{"compound": "RbKNaSb", "space_group": "F4̄3m, no. 216", "system": "(110) face, 14.4 Å film", "method": "WC", "electron affinity [eV]": 1.84}
{"compound": "rock-salt AgCl", "space_group": "Fm-3m", "system": "(001) surface, 13.6 Å film", "method": "r2SCAN meta-GGA", "electron affinity [eV]": 4.14, "expt.": "AgCl (Fm-3m): electron affinity = 3 eV"}
{"compound": "Cu₂SnCl₆", "system": "Au_Cu in a sheet, 1 in 8", "method": "MS-B86bl", "electron affinity [eV]": 4.84}
{"compound": "ZnO", "space_group": "I4/m", "system": "(110) surface, 17.4 Å film", "method": "HSEsol", "electron affinity [eV]": 3.96, "expt.": "ZnO (P63mc): electron affinity = 4.5 eV"}
{"compound": "Pb5Se4Te", "space_group": "Immm", "system": "(100) surface, 8.7 Å film", "method": "DFT (PBEsol)", "electron affinity [eV]": 3.80}
{"compound": "In₂AlAs₃", "space_group": "Cmc2₁, no. 36", "system": "(110) face, 8.2 Å film", "method": "optB88-vdW", "electron affinity [eV]": 4.09}
{"compound": "KCuTe", "system": "(11-20) film, about 11 Å thick (on the ordered crystal's own axes)", "method": "DFT-LDA", "electron affinity [eV]": 2.62}
{"compound": "Mn2SnF6", "space_group": "P-31m", "system": "(11-20) surface, 5.5 Å film", "method": "DFT (PBEsol)", "electron affinity [eV]": 2.99}
{"compound": "scandium sesquitelluride", "space_group": "Fddd, no. 70", "system": "(100) face, 4.1 Å film", "method": "HSE06 hybrid DFT", "electron affinity [eV]": 3.94}
{"compound": "Bi₂S₂Te", "space_group": "R3̄m, no. 166", "system": "2D slab, 2 layers", "method": "HSE06+D3", "electron affinity [eV]": 4.73}
{"compound": "YTlSeTe", "space_group": "P-6m2", "system": "(11-20) surface, 10.5 Å film", "method": "WC", "electron affinity [eV]": 2.97}
{"compound": "SrTaF7", "space_group": "P21/m", "system": "(010) surface, 7.2 Å film", "method": "HSE12s", "electron affinity [eV]": 3.02}
{"compound": "Sr₂Ti₂AsSbOF₂", "space_group": "I4mm, no. 107", "system": "(100) face, 8.1 Å film", "method": "DFT (PBEsol)", "electron affinity [eV]": 2.57}
{"compound": "Cd₂HgSSe₂", "space_group": "Cmc2₁, no. 36", "system": "(110) face, 12.8 Å film", "method": "r2SCAN meta-GGA", "electron affinity [eV]": 4.50}
{"compound": "Ga₄AlP₄As", "space_group": "I4̄m2, no. 119", "system": "(100) face, 7.8 Å film", "method": "HSE12", "electron affinity [eV]": 3.85}
{"compound": "NaLiTe", "space_group": "P4/nmm, no. 129", "system": "(100) face, 9.0 Å film", "method": "rMS-RPBEl", "electron affinity [eV]": 1.91}
{"compound": "AgSCO3F3", "space_group": "R-3", "system": "sheet, 1 layer", "method": "rev-vdW-DF2", "electron affinity [eV]": 4.22}
{"compound": "β-tellurium(I) iodide", "system": "2D slab, 2 layers", "method": "HISS", "electron affinity [eV]": 4.82}
{"compound": "BaBi₂O₆", "space_group": "P3̄1m, no. 162", "system": "(112̄0) face, 8.4 Å film", "method": "N12-SX", "electron affinity [eV]": 5.29}
{"compound": "disodium peroxide", "space_group": "Cmce, no. 64", "system": "(110) face, 8.6 Å film", "method": "r2SCAN meta-GGA", "electron affinity [eV]": 0.92}
{"compound": "Pb₂SSe", "space_group": "Pmn2₁, no. 31", "system": "(100) face, 8.6 Å film", "method": "WC", "electron affinity [eV]": 3.44}
{"compound": "VPt₄S₃Se₇", "space_group": "Cm, no. 8", "system": "2D slab, 2 layers", "method": "r2SCAN+D3(BJ)", "remark": "doubtful", "electron affinity [eV]": 5.22}
{"compound": "CaAl₂Se₄", "system": "(100) slab, about 7 Å thick (on the ordered crystal's own axes), with Te for the outermost Se", "method": "HISS", "electron affinity [eV]": 3.07}
{"compound": "Li2O", "space_group": "Pnma", "system": "(001) surface, 14.6 Å film", "method": "HSE12s", "electron affinity [eV]": 0.89}